| compound | symmetry | case | theory | result | lab value |
|---|---|---|---|---|---|
| B2 nickel monoaluminide | - | - | DFT-PBE | density of states within about 0.4 eV of the Fermi level 0.441 states/eV per atom | - |
| AgCuO | Cmme | - | DFT-r2SCAN | formation energy -0.4 eV per atom | - |
| C3Ge5 | Cm | (010) surface, 5.0 Å thick film | DFT-PBEsol | electron affinity 4.1 eV | - |
| zinc-blende ZnSe | F-43m | - | HSE06@PBE | calculated band gap 2.1 eV | band gap = 2.7 eV (bulk) |